Calculations on the (101) surface of SrRuGa (P4/nmm) (7.5 Å film) with HSEsol yield a computed band gap of 0.0 eV.

Calculations on AgInSnSe4 (Imma) with PBEsol yield a computed band gap of 0.0 eV. In the lab, AgInSnSe4 (tetragonal) shows a band gap of 0.94 eV.

Calculations on the (001) surface of Na2CdSiSe4 (I-42m) (9.9 Å film) with HSE06 yield a computed band gap of 0.7 eV.

Calculations on the (001) surface of Au6Ag5Cu (Immm) (6.1 Å film) with HSE12s yield a computed band gap of 0.0 eV.